DFT results

When orthorhombic MgPrSn (space group Pnma, orthorhombic) is calculated with DFT-r2SCAN (remark: 4f levels left out), the calculated electronic band gap is 0.00 eV.
We ran r2SCAN+rVV10 on monoclinic Ba3In2Se6 (space group C2/c, monoclinic) and found that its m*_DOS (electrons) is 0.26 m_e, its NC (300 K) is 3.4e+18 cm⁻³, its energy difference between the first and second conduction bands is 0.13 eV, its valence-band hole effective mass is 1.9 m_e, its density-of-states mass md* for holes is 2.3 m_e and its effective density of states at the valence band edge at 300 K is 8.8e+19 cm⁻³.
We ran DFT-r2SCAN on NaAc(CO3)2 (space group Pmc21) and found that its VB1–VB2 splitting is 0.00 eV.
We ran DFT-r2SCAN on cubic Fe4Ga4La3 (space group I-43m, cubic) and found that its avg. Bader charge (La) is 1.33 e, its avg. Bader charge (Fe) is -0.16 e and its avg. Bader charge (Ga) is -0.84 e.
When K2NiWO2(PO4)2 (space group P41212) is calculated with r2SCAN+U, the modulus of rigidity is 47.6 GPa, the tensile modulus is 119 GPa, the transverse contraction ratio is 0.25, the calculated density is 4.00 g cm⁻³, the bulk modulus is 80.9 GPa and the universal elastic anisotropy index is 0.10.
We ran DFT-r2SCAN on SrPd2InSi (space group P4/nmm) and found that its 400–700 nm absorption cross section per volume of a sphere in water in the small-particle limit is 36 μm²/μm³ and its 700–1350 nm absorption cross section per volume of a sphere in water in the small-particle limit is 4.4 μm²/μm³.
When monoclinic Cs2NpSe6Y2 (space group C2/m, monoclinic) is calculated with r2SCAN+rVV10, the me* is 6.30 m_e.
We ran r2SCAN+rVV10 on monoclinic Cl4In2Zn (space group P2_1, monoclinic) and found that its shortest Zn–Cl distance is 2.24 angstrom and its shortest In–Cl distance is 2.99 angstrom.
When tetragonal lanthanum monoantimonide (space group P4/mmm, tetragonal) is calculated with r2SCAN+rVV10, the elastic constant C11 is 127 GPa, the elastic constant C12 is 33.7 GPa, the elastic constant C13 is 35.9 GPa, the elastic constant C33 is 103 GPa, the elastic constant C44 is 1.7 GPa and the elastic constant C66 is 42.4 GPa.
When monoclinic Mg2Na2O3 (space group P2_1/c, monoclinic) is calculated with DFT-r2SCAN, the atomic volume is 12.8 Å^3/atom.
When tetragonal CuNi4 (space group I4/m, tetragonal) is calculated with DFT-r2SCAN, the nearest-neighbour spacing d(Ni–Ni) is 2.45 angstrom and the shortest Ni–Cu distance is 2.47 angstrom.
We ran DFT-r2SCAN on Co2PdPt (space group Cmmm) and found that its unscreened Drude plasma frequency ħω_p is 6.47 eV, its smallest principal value of unscreened ħω_p is 6.13 eV, its first (lowest) plasmon energy is 22.87 eV, its plasmonic figure of merit −ε′/ε″ at 633 nm is 0.39, its opaque-surface solar absorptance α_sol is 31 % and its light transmittance τv of a 10 nm layer is 17 %.